Simulation summary

Task: estimate the r2SCAN+D3(BJ) result for a 2D sheet of Ga6TeSe5 (space group No. 8) (1L) (remark: doubtful).
Answer: conduction band minimum below the vacuum level 3.5 eV